Calculated properties

MoVO5 (Pmn21) by r2SCAN+rVV10 -> volumetric mass density 4.20 g/cm³, decomposition energy (negative if stable) 34 meV/atom, energy of cohesion 5.91 eV/atom
Ga8Pd3Fe3Li2 (Pm-3m) by r2SCAN meta-GGA -> volumetric mass density 8.03 g/cm³, Fermi-level density of states 0.383 per eV per atom
Pd3Mn2Mg (C2/m) by r2SCAN meta-GGA -> volumetric mass density 8.32 g/cm³, decomposition energy (negative if stable) 24 meV/atom, energy of cohesion 3.99 eV/atom, Fermi-level density of states 0.19 per eV per atom
AgCuC (P63/mmc) by r2SCAN meta-GGA -> volumetric mass density 7.42 g/cm³, decomposition energy (negative if stable) 298 meV/atom, energy of cohesion 4.49 eV/atom, Fermi-level density of states 0.20 per eV per atom
Sn3O5 (P21/c) by r2SCAN+rVV10 -> volumetric mass density 6.57 g/cm³, decomposition energy (negative if stable) 10 meV/atom, energy of cohesion 4.90 eV/atom
Mn3Si (I4mm) by r2SCAN meta-GGA -> volumetric mass density 6.36 g/cm³, energy of cohesion 3.81 eV/atom, Fermi-level density of states 0.609 per eV per atom [experimental value: Mn3Si (low temperature form, Fm-3m): density 6.71 g/cm³ (pycnometry)]
W2AcAs5 (P21), no spin by r2SCAN+rVV10 -> volumetric mass density 9.09 g/cm³, energy of cohesion 4.93 eV/atom, Fermi-level density of states 0.127 per eV per atom
In2Ge2Te5 (P1) by r2SCAN+rVV10 -> volumetric mass density 5.84 g/cm³, decomposition energy (negative if stable) 34 meV/atom, energy of cohesion 3.12 eV/atom